First-principles data

DFT-HSE06 run on O4 Sr1 Te1 (Pbcn) finished: calculated band gap = 4.44 eV
PBEsol+D3 run on As2 Ca1 Hg1 Sr1 (Cmc2_1) finished: calculated band gap = 0.21 eV
DFT-PBEsol run on Co1 Ir3 (P-6m2), (11-20) surface, 8.1 Å slab finished: calculated band gap = 0.00 eV
DFT-PBEsol run on As2 Ca2 Pt1, film with its surfaces parallel to the (001) planes, slab thickness of about 10 Å, surface indexed in the ordered cell finished: calculated band gap = 0.00 eV
DFT-HSE06 run on Eu1 Pd3, film with its surfaces parallel to the (111) planes, t ≈ 7 Å, outermost Eu atoms replaced with Y finished: calculated band gap = 0.00 eV
HSEsol run on Al2 O3 (Cmc2_1), (100) surface, 19.4 Å slab finished: calculated band gap = 3.36 eV; vs experimental value: bulk Al2 O3 (phase not stated): band gap = 8.85 eV (perpendicular orientation)
DFT-PBEsol run on As3 Ga4 In1 N2 (R3m), (11-20) surface, 5.6 Å slab (remark: doubtful: the cell's symmetry or starting geometry may have kept it from a lower structure) finished: calculated band gap = 0.49 eV
DFT-HSE06 run on Sc3RuPt2, (10-10) film, about 12 Å thick ({211} on the underlying cubic axes), with Cu for the outermost Pt finished: calculated band gap = 0.00 eV
HSEsol run on V3AsN (Cmcm) finished: calculated band gap = 0.00 eV; vs experimental value: band gap = 0 eV (filled Re3B type, a metal, no gap)
DFT-r2SCAN run on BaRhPtIn2 (P4/nmm), (100) surface, 4.6 Å film finished: calculated band gap = 0.00 eV
PBEsol+DMFT run on WTiSiGe3 (C2), (100) surface, 6.3 Å film finished: calculated band gap = 0.00 eV
DFT-HSE06 run on Ag1 Ni3 Sb1 Sn2 (Cm) finished: calculated band gap = 0.00 eV